DFT results

Compound	Symmetry	System	Method	Result
Ba2CaO2F2(101) slab	I4/mmm	outermost layer CaO, subsurface F, from the bulk band edges	HSE	E_vac − E_VBM 4.55 eV
YWN3(11-1) slab	C2/c	outermost layer W, subsurface YN	r²SCAN	perpendicular relaxation of the outermost tungsten atoms away from the slab's central plane 0.22 Å